DFT results

| formula | space group | theory | volume per atom [Å³ per atom] |
|---|---|---|---|
| Zr5Se8 | Cm | r2SCAN+rVV10 | 23.6 |